HfZrS4, two-dimensional structure, uniaxial ε = +2.4% along the shortest lattice translation | PBEsol | E_vac − E_VBM: 6.32 eV
GeSi5N8 [I-4, No. 82], under biaxial strain of +0.8% in the (001) plane | LDA (remark: doubtful) | mh* (harmonic average over directions): 1.311 m_e
In2Al2PBi3 [Pmm2], +1.2% biaxial strain in the (010) plane | PBEsol | mean atomic volume: 31.8 Å³ per atom
In5SbAs4 [R3m, No. 160] | MACE-MPA-0 (machine-learned potential) | incompressibility: 48 GPa